NiFe3Nb2 in R-3m, uud spin arrangement by mBEEF (remark: doubtful) -> energy relative to the parallel start 167.8 meV per Fe atom
FeCaTeO6 in P312, uud spin arrangement by PBEsol (remark: doubtful) -> energy relative to the parallel start 5.135 meV per Fe atom
Ni2FeSe4 in C2/m, magnetic moments in a 120° spiral by BLYP (remark: doubtful: it includes the strain energy of another functional's geometry) -> energy relative to the parallel start 4.638 meV per Fe atom
FeVAs2 in Pmc2_1, two-up, two-down spin sequence by r2SCAN (remark: doubtful) -> energy relative to the parallel start 134.0 meV per Fe atom